Formula, Symmetry, Case, Functional, Remark, Quadrupole coupling eQVzz/h of ⁹¹Zr [MHz], Net spin on the atom (in its Voronoi cell) [electrons]
monoclinic ZrO2, P21/c, "Hf on Zr's site next to interstitial O, charge +1, spin 1/2, about C1 symmetry, nucleus: Zr with 8 O at 2.07 to 2.58 Å, 2.58 Å from the atom with the most spin", DD-PBE0 on HSE06 geometries, this charge is never the stable one, -26.7, -0.004